Simulation summary

crystal, space group, system, theory, remark, direct MPE electron capture cross section at room temperature (initial charge +1) [cm²], direct MPE electron capture cross section at 150 K (initial charge +1) [cm²], direct MPE electron capture cross section at 450 K (initial charge +1) [cm²], "electron capture coefficient C_n at room temperature by direct multiphonon capture, initial charge state +1 [cm³/s]", "local Arrhenius activation energy of the electron-capture cross-section σ_n at about 300 K, trap charge +1 before capture [eV]"
monoclinic HfO2, P21/c, "Zr on Hf's site next to a vacancy of O, on the O site with 3 Hf neighbours at a mean 2.08 Å, net spin 1 μB at charge +1 and 0 μB at charge 0, in a metastable form at charge 0", HSE06 + one-dimensional multiphonon theory, "other routes probably dominate; such values missed their lab check badly, and real capture can be far faster", 1.1e-16, 1.1e-16, 1.4e-16, 1.1e-09, 0.01